Calculated properties

compound & space group & system & method & remark & result \\
\hline
Li2 Nb1 O6 Os1 & #146 & Pt substitutional on Li (Pt_Li) (site 1 of 2), substituted fraction x = 1/8 & optB88-vdW & doubtful: it includes the strain energy of another functional's geometry & ΔE_sub 5.74 eV \\
ordered Al₀.₅In₁.₅S₃ & #146 & neutral S-site vacancy (V_S) (site 1 of 2), periodic cell with 30 atoms & HSE06@PBE & - & calculated width of the largest electronic gap close to EF 1.378 eV; calculated ε(lowest unoccupied) − ε(highest occupied) 1.378 eV \\
ordered Hf₀.₅Ti₀.₅S₂ & #7 & (010) facet, 6.2 Å thick film & r2SCAN meta-GGA & doubtful: it includes the strain energy of another functional's geometry & surface energy γ 0.25 J m⁻² \\
Ca1 In2 & #194 & (11-20) facet, 7.3 Å thick film & DFT-LDA & doubtful & mean density of states in a window of roughly ±0.2 eV centred on EF 0.594 states/eV per atom \\